SrCuMnS3 in No. 11 by r2SCAN → local magnetic moment on Cu -0.09 μ_B, local magnetic moment on Mn 3.96 μ_B
LiCrSnS4 in Imma by r2SCAN → energy separation to the next valence band of the same spin 0.00 eV